A Tc atom occupying a Mg lattice site (TcMg) in periclase (MgO) (charge +1, spin 1, about D4h symmetry, nucleus: Tc with 6 O at 2.05 to 2.12 Å, part of the defect and with the most spin) was studied in PBEsol on HSE06 geometries (remark: not checked against measurements), where its ⁹⁹Tc nuclear quadrupole coupling constant (NQCC), eQV_zz/h equals -41.2 MHz. Within DD-PBE0 on HSE06 geometries, Tc on Si's site in β-Si3N4 (P63/m) (charge +2, spin 1/2, about Cs symmetry, nucleus: Tc with 4 N at 1.82 to 1.85 Å, part of the defect and with the most spin) (remark: not checked against measurements) is found to have a ⁹⁹Tc nuclear quadrupole coupling constant (NQCC), eQV_zz/h of 14.9 MHz. Substitutional Tc (TcC) in C (No. 227) (charge +1, spin 1, about Td symmetry, nucleus: Tc with 12 C at 1.84 to 2.58 Å, part of the defect and with the most spin) was studied in r2SCAN on HSE06 geometries (remark: not checked against measurements), where its ⁹⁹Tc nuclear quadrupole coupling constant (NQCC), eQV_zz/h equals 0.00 MHz.